Simulation summary

the dissociation of RuCl₃(OH)⁻ into RuCl₂(OH)⁻ and Cl in the gas phase was studied in ωB97M-V//ωB97X-D3(BJ) (remark: not checked against measurements), where its ΔE_diss(0 K) equals 3.34 eV. Within r2SCAN+rVV10, initially bare InP(110), after adsorbing 8.2 HCl per nm² (1.47 nm² cell) (remark: a rebuilt layer, which a real surface needn't reach) is found to have a mean Bader charge before modification of surface P bonded to 1 H of the added atoms of -0.87 e, a Q_Bader (mean, after modification) of surface P bonded to 1 added H of -0.13 e, a ⟨d(P–In)⟩ of the intact back bonds before modification for surface P bonded to 1 of the added H atoms of 2.537 angstrom and a mean bond distance from surface P carrying 1 added H to its back-bonded In neighbours, intact bonds, after modification of 2.557 angstrom. Interstitial boron (Bᵢ) diffusion in Al₃Sc in Pm3̄m (under 1 bar each of B2H6 and H2, as if the solution stayed dilute and no compound formed) was studied in PBEsol + harmonic transition-state theory on rescaled r2SCAN geometries and vibrations (remark: not checked against measurements; beyond the dilute limit, so only a formal value), where its base-10 logarithm of the permeability in atoms per meter per second at 800 °C equals 13.5. gaseous SnMe3 (name: trimethyltin) was studied in CCSD(T)//ωB97X-D3(BJ) (remark: not checked against measurements), where its ionisation energy (vertical) equals 7.23 eV, its first adiabatic ionization energy equals 6.36 eV, its vertical first electron affinity equals 0.97 eV, its adiabatic electron affinity equals 1.63 eV and its E(neutral) − E(anion) at the anion's equilibrium geometry equals 2.03 eV.